Simulation summary

Task: estimate the DFT-PBEsol result for Al3B2P3As2 (R3m, No. 160).
Answer: hole mass (harmonic mean over directions) 0.340 m_e

Task: estimate the LAK result for Ga4AlAs3Sb2 (Imm2) (at 0.5 GPa).
Answer: hole mass (harmonic mean over directions) 0.152 m_e

Q: What does mTASK give for Li2Lu2Pd2SnSi (R3m, No. 160)?
A: The hole mass (harmonic mean over directions) is 0.180 m_e.

Task: estimate the WC result for cubic CaSiO3 perovskite ((001) biaxial strain, ε = -2.25%).
Answer: hole mass (harmonic mean over directions) 0.858 m_e, energy relative to the unstrained cell 12.68 meV/atom and mean in-plane stress, positive in tension -10.18 GPa

Task: estimate the DFT-PBEsol result for Sc2O3 (C2/m) (+2.4% shear strain between [001] and [010]).
Answer: hole mass (harmonic mean over directions) 2.515 m_e, energy relative to the unstrained cell 1.424 meV/atom and shear stress 1.593 GPa

Q: What does DFT (LDA) give for In2AlN3 (P3m1, No. 156) (uniaxial strain ∥ [0001]: +1.5%)?
A: The hole mass (harmonic mean over directions) is 0.222 m_e.

Q: What does DFT-PBEsol give for Cs2ScAgBr6 (Fm-3m)?
A: The hole mass (harmonic mean over directions) is 0.636 m_e.

Task: estimate the DFT (r2SCAN) result for Cs2TlPO4 (Imm2, No. 44) (remark: doubtful).
Answer: hole mass (harmonic mean over directions) 3.031 m_e

Q: What does optB88-vdW give for alpha-ruthenocene (C10H10Ru)?
A: The hole mass (harmonic mean over directions) is 4.958 m_e.

Task: estimate the DFT (r2SCAN) result for AgHg2ScSe2S2 (P1, No. 1) (remark: doubtful).
Answer: hole mass (harmonic mean over directions) 1.202 m_e

Task: estimate the mTASK result for Rb2Sb2SSe3 (P1, No. 1).
Answer: hole mass (harmonic mean over directions) 1.879 m_e

Task: estimate the PBEsol+D3(BJ) result for monoclinic In2Ge2O7.
Answer: hole mass (harmonic mean over directions) 1.238 m_e

Task: estimate the rev-vdW-DF2 result for CuNCO (P21/m) (+0.75% biaxial strain in the (001) plane) (remark: doubtful: it relaxed to a cell whose proportions differ from the given one's by over 8%).
Answer: hole mass (harmonic mean over directions) 1.705 m_e, energy relative to the unstrained cell 0.012 meV/atom and mean in-plane stress, positive in tension 0.144 GPa

Task: estimate the SCAN result for Tl2SeCl4Br2 (I4/mmm) (+1.5% biaxial strain in the (001) plane).
Answer: hole mass (harmonic mean over directions) 2.076 m_e

Task: estimate the HLE17 result for C16H22N2O4S (P1) (at 4 GPa).
Answer: hole mass (harmonic mean over directions) 0.969 m_e

Q: What does GLLB-SC give for MgTl2CdF6 (P4/mmm, No. 123) (pressurized to 12 GPa)?
A: The hole mass (harmonic mean over directions) is 0.859 m_e.

Task: estimate the r²SCAN+D3(BJ) result for C2H6Zn (P21/c) (at 4 GPa) (remark: doubtful).
Answer: hole mass (harmonic mean over directions) 1.572 m_e

Q: What does GFN1-xTB (tight binding) give for willemite-II Si3N4 (remark: doubtful)?
A: The hole mass (harmonic mean over directions) is 2.371 m_e.

Task: estimate the r²SCAN+D3(BJ) result for W2MoSe4Te2 (P3m1) (+1.5% biaxial strain in the (0001) plane) (remark: doubtful).
Answer: hole mass (harmonic mean over directions) 0.915 m_e

Task: estimate the DFT (r2SCAN) result for ScGaNb2O8 (P-1, No. 2) (+4.5% (010) biaxial strain, out-of-plane dimension fixed).
Answer: hole mass (harmonic mean over directions) 2.113 m_e, energy relative to the unstrained cell 60.71 meV/atom and mean in-plane stress, positive in tension 18.02 GPa

Q: What does mBEEF give for KScS2 (C2) (remark: doubtful)?
A: The hole mass (harmonic mean over directions) is 2.908 m_e.

Q: What does HLE17 give for NaNbS2 (P-6m2, No. 187)?
A: The hole mass (harmonic mean over directions) is 0.827 m_e.

Task: estimate the r²SCAN+rVV10 result for K7AgO4 (Imm2, No. 44) (remark: doubtful).
Answer: hole mass (harmonic mean over directions) 4.074 m_e

Task: estimate the r²SCAN+D3(BJ) result for C4H9N5 (C2/c) (-1.5% biaxial strain in the (001) plane, other dimensions held) (remark: doubtful).
Answer: hole mass (harmonic mean over directions) 3.712 m_e